* orthorhombic silver indium disulfide: r2SCAN meta-GGA electronic permittivity 6.42, ionic permittivity 2.97, refractive index 2.53, birefringence 0.039, reflectance below the gap 0.188, electronic polarisability 15.2 Å³ per formula unit; vs measured: AgInS2 (chalcopyrite, I-42d): refractive index 2.5
* B2 TiRh in Pm-3m: r2SCAN meta-GGA (remark: has imaginary modes; without LO-TO splitting) top optical phonon 188 cm-1
* Sc2Co21B6 in Fm-3m, #225: r2SCAN meta-GGA highest phonon frequency 565 cm-1, mean phonon frequency 269 cm-1, Debye temperature of the mean phonon frequency 517 K, widest phonon gap 135 cm-1, zero point energy 50.1 meV/atom, isochoric specific heat at 298 K 0.444 J/(g K)
* CuAlSnSe4 in I-4, #82, holes: HSE06 with spin–orbit coupling Seebeck coefficient at 900 K (doping 1e+18 per cm³) 723 μV/K, Seebeck coefficient at 900 K (doping 1e+19 per cm³) 525 μV/K, Seebeck coefficient at 900 K (doping 1e+20 per cm³) 332 μV/K, Seebeck coefficient at 900 K (doping 1e+21 per cm³) 164 μV/K